{"compound": "intermetallic ScRuIn", "space_group": "#107", "method": "PBEsol+DMFT", "maximum long-time d-shell magnetic moment in the paramagnetic phase [μB]": 0.030, "instantaneous d-shell moment (maximum over sites) [μB]": 1.467}
{"compound": "vanadium tantalum silicide VTaSi", "space_group": "#129", "method": "PBEsol+DMFT", "maximum long-time d-shell magnetic moment in the paramagnetic phase [μB]": 0.509, "instantaneous d-shell moment (maximum over sites) [μB]": 1.991, "quasiparticle mass enhancement": 1.391}